Formula; Space group; Case; experimental value; Method; Remark; Result
hafnium rhenium boride (HfReB2); Amm2, #38; -; -; PET-OMAD-S (machine-learned potential); without LO-TO splitting; highest zone-center phonon frequency 679 cm⁻¹
tetragonal perovskite CsSrCl3; -; -; -; HSE06; -; formation energy -2.47 eV per atom
Ir-Pt compound IrPt3; I4/mmm, #139; -; -; LDA+SOC; -; "density of states within about 0.2 eV of the Fermi level 1.539 states/eV per atom; mean Fermi velocity 3.050 10⁵ m/s"
chalcopyrite ZnSnN2; -; -; -; PET-MAD-S 1.6 (machine-learned potential); -; volume 13.5 Å³ per atom
Ga5N4As; Imm2, #44; -; -; PET-OMat-S (machine-learned potential); -; formation energy -0.31 eV per atom
Mg-Au-In compound Mg2AuIn; Fm-3m, #225; -; -; r²SCAN-L; -; volume 19.8 Å³ per atom
Ba-Ir-Zn compound Ba2Ir2Zn; Immm, #71; -; -; PBEsol; -; "longitudinal speed of sound in a polycrystal 3.219 km/s; transverse speed of sound in a polycrystal 1.522 km/s; elastic Debye temperature 176.8 K"
wurtzite ZnS; -; +0.75% uniaxial deformation along [1-100]; unstrained ZnS (2H, P63mc): band gap = 3.91 eV (2 K, gap at Gamma); HSE06; -; calculated smallest direct gap 3.280 eV
Nb-Au compound Nb3Au; P4/mmm, #123; -; -; PBEsol; -; "density of states within about 0.2 eV of the Fermi level 0.952 states/eV per atom; mean Fermi velocity 3.630 10⁵ m/s; Drude plasma energy (mean over directions) 5.185 eV; Drude plasma energy (in the basal plane) 5.027 eV; Drude plasma energy (along c) 5.488 eV; resistivity times mean free path, ρλ (mean over directions) 8.776 10⁻¹⁶ Ω m²"
Ba2HoSbO6; Fm-3m; -4.5% biaxial strain in the (001) plane; -; r²SCAN; not the ground state; net magnetic moment 0.40 μB per atom
strontium yttrium scandium oxide (Sr4YSc7O16); Pm, #6; -; -; r²SCAN+D3(BJ)-ATM; doubtful: it includes the strain energy of another functional's geometry; energy of mixing from SrY2O4 and SrSc2O4 in the Pnma structure 11.88 meV/atom
Y4As3Sb; Cmmm; -; -; OFR2; -; calculated band gap 0.00 eV
In4GaP2Sb3; R3m; -1% biaxial strain in the (0001) plane; -; SevenNet-l3i5+D3(BJ) (machine-learned potential); -; volume 29.4 Å³ per atom
Ti-Nb-Ru-Al compound TiNbRuAl5; P4/mmm, #123; -; -; PBEsol; -; lowest optical phonon at the zone centre (negative if imaginary) 69.71 cm⁻¹
Cu2InGaTe4; I-42m; +1% biaxial strain in the (001) plane; -; HSE06; -; volume 29.3 Å³ per atom
Ag2PbGeS2Se2; C2; -; -; r²SCAN; -; "lowest optical phonon at the zone centre (negative if imaginary) 32.26 cm⁻¹; mean electronic relative permittivity 8.351; long-wavelength refractive index (mean over directions) 2.890"
BiTeF; P3m1, #156; +0.8% uniaxial deformation along [11-20]; -; SevenNet-0+D3(BJ) (machine-learned potential); "doubtful: it relaxed to a cell whose proportions differ from the given one's by over 8%; without LO-TO splitting"; highest zone-center phonon frequency 171 cm⁻¹
Ti-Al-Co compound Ti3AlCo4; Im-3m, #229; -; -; PET-OMat-S (machine-learned potential); -; bulk modulus 162 GPa
ordered In0.25Ga0.75P0.25As0.75; Pmm2, #25; -; -; r²SCAN; -; lowest optical phonon at the zone centre (negative if imaginary) 55.85 cm⁻¹
MgB2C2; I4/mcm, #140; -; -; PBEsol; -; static dielectric constant 34.6
GePTe3; R-3, #148; -; -; LDA; -; lowest optical phonon at the zone centre (negative if imaginary) 52.73 cm⁻¹
CoCuSn4; P4/mmm; -; -; rMS-RPBEl; -; density of states within about 0.2 eV of the Fermi level 0.447 states/eV per atom
GeCdSn2SbAs3; Cm, #8; -; -; r²SCAN; -; density of states within about 0.2 eV of the Fermi level 0.208 states/eV per atom
tantalum iridium silicide (TaIrSi); F-43m, #216; uniaxial [111] strain of -4.5%, laterally clamped; -; BEEF-vdW; -; "energy relative to the unstrained cell 42.08 meV/atom; uniaxial stress, positive in tension -17.61 GPa"
argutite (GeO2); -; under +3% shear between [001] and [110]; -; r²SCAN; -; "energy relative to the unstrained cell 4.141 meV/atom; shear stress 4.754 GPa"
ordered Sn0.25Ge0.125Si0.625; P3m1, #156; ε_biax = -1.6% in the (0001) plane; -; PBEsol; doubtful: the average over energy may be far from the value at the Fermi level itself, and can even change the other way; density of states within about 0.2 eV of the Fermi level 0.116 states/eV per atom
3R-WS2; R3m, #160; P = 3 GPa; WS2 (3R, R3m) at ambient pressure: optical gap = 2.07 eV; HSE06+D3(BJ); -; calculated band gap 1.34 eV
TiHf2CN2; I4mm, #107; lattice fixed to that of TiNb2CN2; -; LDA (VWN); -; density of states within about 0.2 eV of the Fermi level 0.297 states/eV per atom
iridium nickel germanide (IrNiGe2); Pmc21, #26; -; -; PBEsol; without LO-TO splitting; highest zone-center phonon frequency 274 cm⁻¹
silver tantalum oxide (AgTaO3); R-3c, #167; -; -; DD-RSH-CAM; -; calculated smallest direct gap 4.470 eV
Y-Zn-Ga compound YZn2Ga2; I4/mmm, #139; P = 3 GPa; -; r²SCAN; without LO-TO splitting; highest zone-center phonon frequency 271 cm⁻¹
D019 MoRh3; -; -; -; r²SCAN; -; density of states within about 0.2 eV of the Fermi level 0.799 states/eV per atom